CuScSnTe3 in P21/m by r²SCAN+rVV10 shifted to the HSE06 gap → refractive index in the long-wavelength limit 3.82, high-frequency dielectric constant 14.6, refractive index at 589 nm 5.32, Δn (long-wavelength limit) 0.305, birefringence (λ = 589 nm) 0.618, direct optical absorption onset E_onset at 1 μm⁻¹ 1.65 eV
AlLiK2H6 in R-3m, No. 166 by r²SCAN shifted to the HSE06 gap → refractive index in the long-wavelength limit 1.76, high-frequency dielectric constant 3.08, refractive index at 589 nm 1.80, Δn (long-wavelength limit) 0.009, birefringence (λ = 589 nm) 0.010, Abbe value 27
CuTeF6 in P-1 by r²SCAN shifted to the HSE06 gap → refractive index in the long-wavelength limit 1.78, high-frequency dielectric constant 3.18, refractive index at 589 nm 1.89, Δn (long-wavelength limit) 0.213, birefringence (λ = 589 nm) 0.326, Abbe value 7.2
YCe2K3S6 in C2/m, No. 12 by r²SCAN+rVV10 shifted to the HSE06 gap → refractive index in the long-wavelength limit 2.00, high-frequency dielectric constant 4.02, refractive index at 589 nm 2.06, Δn (long-wavelength limit) 0.097, birefringence (λ = 589 nm) 0.115, Abbe value 23
V4GaLiO8 in I-4, No. 82 by r²SCAN+U shifted to the HSE06 gap → refractive index in the long-wavelength limit 2.16, high-frequency dielectric constant 4.65, refractive index at 589 nm 2.29, Δn (long-wavelength limit) 0.124, birefringence (λ = 589 nm) 0.202, Abbe value 7.6
CsSb4O6Br in P6/mmm by r²SCAN+rVV10 shifted to the HSE06 gap → refractive index in the long-wavelength limit 1.97, high-frequency dielectric constant 3.87, refractive index at 589 nm 2.04, Δn (long-wavelength limit) 0.141, birefringence (λ = 589 nm) 0.168, Abbe value 19
In2TeO6 in Pnnm, No. 58 by r²SCAN shifted to the HSE06 gap → refractive index in the long-wavelength limit 1.88, high-frequency dielectric constant 3.54, refractive index at 589 nm 1.92, Δn (long-wavelength limit) 0.067, birefringence (λ = 589 nm) 0.067, Abbe value 33
MgMo2O7 in P21/c by r²SCAN shifted to the HSE06 gap (remark: the DFT code lacked the memory to interpolate this spectrum, and summed it over its coarse mesh of k-points alone, so its values can be far off) → refractive index in the long-wavelength limit 1.90, high-frequency dielectric constant 3.61, refractive index at 589 nm 1.95, Δn (long-wavelength limit) 0.089, birefringence (λ = 589 nm) 0.092, Abbe value 27
LuHS in P-6m2, No. 187 by r²SCAN shifted to the HSE06 gap → refractive index in the long-wavelength limit 2.66, high-frequency dielectric constant 7.07, refractive index at 589 nm 2.81, Δn (long-wavelength limit) 0.020, birefringence (λ = 589 nm) 0.049, direct optical absorption onset E_onset at 1 μm⁻¹ 2.99 eV
orthorhombic Nb2Ni4O9 in Pbcn, No. 60 by r²SCAN+U shifted to the HSE06 gap → refractive index in the long-wavelength limit 2.20, high-frequency dielectric constant 4.85, refractive index at 589 nm 2.27, Δn (long-wavelength limit) 0.058, birefringence (λ = 589 nm) 0.068, Abbe value 25
PtCs5O2Se in P4/mmm, No. 123 by r²SCAN+rVV10 shifted to the HSE06 gap → refractive index in the long-wavelength limit 1.90, high-frequency dielectric constant 3.63, refractive index at 589 nm 2.00, Δn (long-wavelength limit) 0.113, birefringence (λ = 589 nm) 0.181, direct optical absorption onset E_onset at 1 μm⁻¹ 2.59 eV
AgCsHBr3 in C2/m, No. 12 by r²SCAN+rVV10 shifted to the HSE06 gap → refractive index in the long-wavelength limit 1.81, high-frequency dielectric constant 3.28, refractive index at 589 nm 1.86, Δn (long-wavelength limit) 0.065, birefringence (λ = 589 nm) 0.060, Abbe value 23